Calculated properties

mBEEF run on tetragonal magnesium yttrium palladium phosphide (MgYPd5P2) (#123) finished: E_f = -0.94 eV atom⁻¹
PBEsol run on cubic Ta3VMn4Co8 intermetallic (#221) finished: bulk modulus K = 218 GPa
r2SCAN run on Au6Cu (P4/mmm), neutral Au vacancy (12-fold site), 28-atom cell finished: DOS near EF (about ±0.4 eV) = 0.253 states/eV per atom
PBEsol run on trigonal TiBaAs2O8 (#147) finished: E_f = -2.14 eV atom⁻¹
SevenNet-0+D3(BJ) (machine-learned potential) run on orthorhombic Bi2OSF2 (#26) finished: average volume per atom = 16.9 A^3/atom
LDA run on tetragonal PtAgCu2 intermetallic (#123) (remark: doubtful: it includes the strain energy of another functional's geometry) finished: E_f = -0.03 eV atom⁻¹
LDA run on BiTeSe4 (P-1), Sn substituting for Bi, 1 in 6 (remark: doubtful: it includes the strain energy of another functional's geometry) finished: substitution energy E_sub = -0.61 eV
HSE06 run on rhombohedral indium gallium aluminum nitride (In3GaAl2N6) (#146) finished: calculated largest spacing between adjacent energy levels near the Fermi level = 1.964 eV, calculated E_LUMO − E_HOMO = 1.964 eV
TM run on cubic NiSn2 intermetallic (#225) finished: DOS near EF (about ±0.4 eV) = 0.439 states/eV per atom
MACE-MPA-0 (machine-learned potential) run on rhombohedral gold bismuth telluride (AuBi2Te) (#166), Au(Bi)^0, pure-element reservoirs, 28-atom supercell finished: E_f = 0.62 eV
HSE06+D3 run on orthorhombic tin zinc oxide (Sn3ZnO4) (#38), atomically thin sheet, thickness of 2 layers finished: calculated direct band gap = 2.520 eV
r2SCAN run on cubic strontium scandium oxide (SrSc2O4) (#227) finished: unit-cell edge length a = 9.256 angstrom
r2SCAN+rVV10 run on hexagonal CrRh5 intermetallic (#189), (10-10) face, d_slab = 12.0 Å finished: work function = 4.53 eV
r2SCAN run on monoclinic hafnium ruthenium silicide (Hf2RuSi2) (#12), V(Ru)^0, pure-element reservoirs, 30-atom supercell finished: E_f = 2.30 eV
GW (G₀W₀@PBEsol) run on alpha-AlNaH4 (1 0 1), d_slab = 9.0 Å (remark: doubtful) finished: calculated direct band gap = 7.302 eV
LDA run on monoclinic BiSbSSe2 (#6) finished: average volume per atom = 25.5 A^3/atom